Simulation summary

- Al<sub>0.25</sub>Ga<sub>0.75</sub>N/GaN(0001) with the Al<sub>0.25</sub>Ga<sub>0.75</sub>N coherently strained to the substrate, Al atom (bonded to 3 N at 1.85 to 1.86 Å; 2.0 Å from the defect's centre; 6.1 Å into the Al0.25Ga0.75N from the interface at the N face (000-1) of GaN) at an N vacancy (charge +1; 6.1 Å into the Al0.25Ga0.75N from the interface at the Ga face (0001) of GaN) in a stack: r2SCAN ΔSCF on HSE06 geometries (remark: atoms' shifts narrowly missed their lab check; one small model of the interface; the alloy is an ordered stand-in; the frozen core made Al's shifts 12% off in test molecules) Al 2p core-level shift (CLS) from the mean binding energy inside the Al<sub>0.25</sub>Ga<sub>0.75</sub>N in the absence of the defect 0.72 eV
- amorphous Al<sub>2</sub>O<sub>3</sub>/amorphous SiO<sub>2</sub> heterostructure, Al atom (bonded to 4 O at 1.75 to 1.84 Å; 3.0 Å from the defect's centre; 5.4 Å into the amorphous Al2O3 from the interface) at an O vacancy (charge +2; 5.2 Å into the amorphous Al2O3 from the interface) in a stack: r2SCAN ΔSCF on HSE06 geometries (remark: atoms' shifts narrowly missed their lab check; one small model of the interface; includes a wider rearrangement of the stack; the frozen core made Al's shifts 12% off in test molecules) defect-induced shift in the Al 2p binding energy of the same atom 0.35 eV